Computed values

Formula  Symmetry  System  Theory  Result
BaMn<sub>2</sub>Sn<sub>2</sub>  I4/mmm  neutral Sn vacancy defect (VSn), 25-atom cell  PBEsol  DOS near E<sub>F</sub> (about ±0.4 eV) 0.639 states/eV per atom; net spin magnetic moment per cell 0.031 Bohr magnetons; largest atomic spin magnetic moment 3.555 Bohr magnetons; spin polarization near E<sub>F</sub> -4.81 %
Hf<sub>6</sub>RuIn<sub>2</sub>  P-62m  -  BEEF-vdW  DOS near E<sub>F</sub> (about ±0.4 eV) 1.042 states/eV per atom